Simulation summary

TM gives monoclinic Ag₃Cu₈ (space group C2/m) a mean density of states in a window of roughly ±0.4 eV centred on EF of 0.296 states/eV per atom.

PBEsol gives trigonal Cu₇Ni₅ (space group P3m1) a mean density of states in a window of roughly ±0.4 eV centred on EF of 0.942 states/eV per atom, an electron spin polarization in an energy window around EF of -33.49 % and a maximum site-projected spin moment of 0.447 μ_B.

PBEsol predicts that tetragonal Co₆SeSnTe (space group I4mm) (spins ferromagnetic) has a mean density of states in a window of roughly ±0.4 eV centred on EF of 1.292 states/eV per atom and an electron spin polarization in an energy window around EF of -29.34 %.

r2SCAN+SOC gives TaNb2Mo2W6 (space group Cm) (-3% biaxial strain in the (100) plane, other dimensions held) a mean density of states in a window of roughly ±0.4 eV centred on EF of 0.399 states/eV per atom.

r²SCAN predicts that monoclinic CuLa₂OP₂ (space group C2/m) (-1% biaxial strain in the (001) plane) has a mean density of states in a window of roughly ±0.4 eV centred on EF of 0.106 states/eV per atom, a total energy per atom referenced to zero strain of 2.892 meV/atom and a direction-averaged in-plane stress σip (positive for tension) of -2.191 GPa.

r²SCAN predicts that rhombohedral Mo₆Ti₇ (space group R-3m) (+1.5% biaxial strain in the (0001) plane, other dimensions held) has a mean density of states in a window of roughly ±0.4 eV centred on EF of 1.093 states/eV per atom, a total energy per atom referenced to zero strain of 8.789 meV/atom and a direction-averaged in-plane stress σip (positive for tension) of 5.982 GPa.

HSE06 predicts that orthorhombic AgAu₃Bi₂In₃ (space group C222₁) (on the lattice of Au3AgIn3Sb2) has a mean density of states in a window of roughly ±0.4 eV centred on EF of 0.300 states/eV per atom.

PBEsol gives CrInTe4 (space group P2/m) (-4.5% uniaxial strain along [010]) a mean density of states in a window of roughly ±0.4 eV centred on EF of 0.523 states/eV per atom, a maximum site-projected spin moment of 2.492 μ_B and a σ (uniaxial, tension positive) of -1.924 GPa.

vdW-DF2 gives monoclinic AgAu₂CuNi₄Pb₈ (space group C2/m) (at 3 GPa) a mean density of states in a window of roughly ±0.4 eV centred on EF of 0.545 states/eV per atom.

r²SCAN predicts that orthorhombic AgAuBr₂CuI₂ (space group Aem2) has a mean density of states in a window of roughly ±0.4 eV centred on EF of 0.800 states/eV per atom and an energy difference ΔE with respect to the C2 ordered configuration of 0.736 meV/atom.

MS-B86bl gives TaNb2MoS8 (space group P-6m2) (+4.5% uniaxial strain along [1-100]) a mean density of states in a window of roughly ±0.4 eV centred on EF of 0.513 states/eV per atom.

PBEsol predicts that orthorhombic Ni₄Pd₅ (space group Immm) (spins ferromagnetic) has a mean density of states in a window of roughly ±0.4 eV centred on EF of 1.477 states/eV per atom, an electron spin polarization in an energy window around EF of -55.59 % and a maximum site-projected spin moment of 0.799 μ_B.

HSE06 gives hexagonal Mn₃Nb₂Rh (space group P6₃/mmc) a mean density of states in a window of roughly ±0.4 eV centred on EF of 0.589 states/eV per atom.

r²SCAN gives monoclinic CoCu₁₀FePd₄ (space group C2/m) a mean density of states in a window of roughly ±0.4 eV centred on EF of 0.517 states/eV per atom, an electron spin polarization in an energy window around EF of -35.33 % and a maximum site-projected spin moment of 3.135 μ_B.

r²SCAN predicts that In2SbTe3 (space group P-3m1) has a mean density of states in a window of roughly ±0.4 eV centred on EF of 0.215 states/eV per atom.

TASK predicts that orthorhombic Ag₂CuSnTe₄ (space group Aem2) has a mean density of states in a window of roughly ±0.4 eV centred on EF of 0.460 states/eV per atom.

HSE06+D3(BJ) gives C4N5S3 (space group P-1) (at 2 GPa) a mean density of states in a window of roughly ±0.4 eV centred on EF of 0.129 states/eV per atom.

MS2 gives monoclinic Se₅TaW (space group C2/c) a mean density of states in a window of roughly ±0.4 eV centred on EF of 0.597 states/eV per atom.

TM predicts that orthorhombic AlTi₆W₅ (space group Immm) (+1.5% uniaxial strain along [100]) has a mean density of states in a window of roughly ±0.4 eV centred on EF of 1.123 states/eV per atom.

PBEsol gives trigonal CoIrO₆Pb (space group P-31m) a mean density of states in a window of roughly ±0.4 eV centred on EF of 0.685 states/eV per atom, an electron spin polarization in an energy window around EF of -15.15 % and a maximum site-projected spin moment of 0.467 μ_B.

PBEsol gives tetragonal CrO₄Sc (space group I4₁/amd) (started as I41/amd) a mean density of states in a window of roughly ±0.4 eV centred on EF of 0.407 states/eV per atom and an electron spin polarization in an energy window around EF of 89.26 %.

LDA gives trigonal Mo₃NbS₃Se₅ (space group P3m1) (at 1 GPa) a mean density of states in a window of roughly ±0.4 eV centred on EF of 0.234 states/eV per atom.

PBEsol predicts that Ru4AgRh3Co6 (space group Pm) has a mean density of states in a window of roughly ±0.4 eV centred on EF of 1.254 states/eV per atom, an electron spin polarization in an energy window around EF of -26.30 % and a maximum site-projected spin moment of 1.868 μ_B.

r2SCAN+D3(BJ) gives trigonal HfTe₆Ti₂ (space group P-31m) (P-31m order with 33% unlike pairs) a mean density of states in a window of roughly ±0.4 eV centred on EF of 0.415 states/eV per atom and a relative energy vs. the P-31m ordering with 67% heteroatomic pairs of -0.486 meV/atom.